Simulation summary

isolated neutral Si–Rb atom pair, lowest-energy spin-unrestricted solution found by scalar-relativistic r2SCAN => expectation value of S² at a separation of 0.2 Å 0.75, expectation value of S² at a separation of 0.25 Å 3.76, expectation value of S² at a separation of 0.3 Å 3.76, expectation value of S² at a separation of 0.35 Å 3.76, expectation value of S² at a separation of 0.4 Å 3.76, expectation value of S² at a separation of 0.45 Å 3.76